Computed values

Within rev-vdW-DF2, the band of the antisymmetric Mo-C stretch of C bonded to Co, three Mo and O (the higher in wavenumber of 2 such; one mode per cell) at the reacting site after the step CoCp(CO)2 → Co(C5H5)(CO)* + CO* on bare Mo(110) (1.1 nm² cell) (remark: such values missed their lab check in r2SCAN+rVV10; the product may have lower forms) is found to have a ν̃_harm of 460 cm-1.
The band of the O-H stretch of OH bonded to Ga and In (one mode per cell) at the reacting site before the step O-H* + O-HfCl3* → (O)2HfCl2* + HCl (earlier: HfCl4 binds at O-H and loses Cl as HCl) on amorphous InGaZnO4 with 6.9 OH per nm² (1.2 nm² cell) was studied in r2SCAN+rVV10 (remark: such values missed their lab check in r2SCAN+rVV10; one small patch, and a learned potential made the glass), where its ν̃_harm equals 3784 cm-1, its anharmonic wavenumber estimated from a Morse potential equals 3599 cm-1 and its harmonic wavenumber with deuterium substituted for hydrogen equals 2755 cm-1.
Interstitial C next to interstitial C in diamond (C) (charge -1, C1 symmetry, local vibrational mode: the 3rd highest of 9 found about its light atoms, mainly a stretch of C-C) was studied in HSE06 at r2SCAN's lattice, where its ν_harm equals 1755 cm-1.
Within r2SCAN+rVV10, the band of the O-H stretch of OH bonded to B (one mode per cell) at the reacting site after the step B-O-H* + Hf(NMe2)4 → B-O-Hf(NMe2)3* + HNMe2 (earlier: BCl3 binds at O-H and loses Cl as HCl, then H2O replaces the grafted group's Cl with OH, releasing HCl (twice)) on hydroxylated α-cristobalite SiO2(101) (single silanols, 4.9 OH/nm²) (lateral cell size 1.6 nm²) (remark: such values missed their lab check in r2SCAN+rVV10; the product may have lower forms) is found to have a ν̃_harm of 3807 cm-1, an anharmonic wavenumber estimated from a Morse potential of 3622 cm-1 and a harmonic wavenumber with deuterium substituted for hydrogen of 2771 cm-1.
Within GGA-PBEsol, the band of the Ir-H stretch of IrH bonded to 9 Ir (one mode per cell) at the reacting site after the step H2O → OH* + H* (H2O dissociates at a bond to H) on clean Ir(111) surface (lateral cell size 1.0 nm²) (remark: such values missed their lab check in r2SCAN+rVV10; the product may have lower forms) is found to have a ν̃_harm of 2103 cm-1.
Interstitial F next to substitutional Cd on the Ga site in α-GaN (charge -1, C1 but nearly Cs symmetry, local vibrational mode: the 2nd highest of 8, mostly of atoms other than the defect's F) was studied in r²SCAN, where its ν_harm equals 790 cm-1 and its ν̃_harm (¹⁴N → ¹⁵N at an N 2.33 Å from the defect F) equals 771 cm-1.
Within r2SCAN+rVV10, the band of the wag of NH2 bonded to Hf (mixed with the bend of NH bonded to Hf and Si; one mode per cell) at the reacting site after the step N-H* + N-Hf(NH2)3* → (N)2Hf(NH2)2* + NH3 (earlier: HfCl4 binds at N-H and loses Cl as HCl, then NH3 replaces the grafted group's Cl with NH2, releasing HCl (three times)) on β-Si3N4(0001) with 6.0 NH2 and 6.0 NH per nm² (1.5 nm² cell) (remark: such values missed their lab check in r2SCAN+rVV10; the product may have lower forms; less sure, as it couples to atoms that were held) is found to have a ν̃_harm of 431 cm-1 and a harmonic wavenumber with deuterium substituted for hydrogen of 337 cm-1.
The band of the antisymmetric Mo-O stretch of O bonded to Hf and Mo (one mode per cell) at the reacting site after the step O-H* + MoO2Cl2 → O-MoO2Cl* + HCl on OH-terminated amorphous HfO2 (6.7 OH nm⁻²) (lateral cell size 1.2 nm²) was studied in rev-vdW-DF2 (remark: such values missed their lab check in r2SCAN+rVV10; one small patch, and a learned potential made the glass; the product may have lower forms), where its ν̃_harm equals 766 cm-1.
The band of the antisymmetric Ti-Cl stretch of Cl bonded to Ru and Ti (one mode per cell) at the reacting site after the step TiCl3* → TiCl2* + Cl* (earlier: TiCl4 dissociates at its bond to Cl) on bare Ru(0001) (1.0 nm² cell) was studied in GGA-PBEsol (remark: such values missed their lab check in r2SCAN+rVV10; the product may have lower forms), where its ν̃_harm equals 380 cm-1.
Within HSE06 at r2SCAN's lattice, a vacancy of Ge next to interstitial O in zinc-blende SiGe (space group F-43m) (an ordered alloy, charge 0, C2v symmetry, local vibrational mode: the 3rd highest of 5, mostly of atoms other than the defect's O) is found to have a harmonic vibrational frequency (64-site supercell, single k-point) of 434 cm-1.
The band of the antisymmetric Hf-N stretch of N bonded to two C and Hf (mixed with the rock of CH3 bonded to N; symmetric N-C stretch of CH3 bonded to N; 2 modes per cell) at the reacting site after the step Ge-H* + Hf(NMe2)4 → Ge-Hf(NMe2)3* + HNMe2 on Ge(100)-(2×1), with one H on each dimer atom (1.3 nm² cell) was studied in r2SCAN+rVV10 (remark: the product may have lower forms), where its intensity-weighted mean harmonic frequency equals 547 cm-1 and its harmonic wavenumber with deuterium substituted for hydrogen equals 486 cm-1.
Within GGA-PBEsol, the band of the O-C stretch of CH3 bonded to O (one mode per cell) at the reacting site before the step OMe* + H* → MeOH (earlier: MeOH dissociates at a bond to H) on clean Rh(111) surface (lateral cell size 1.0 nm²) (remark: such values missed their lab check in r2SCAN+rVV10) is found to have a ν̃_harm of 1012 cm-1.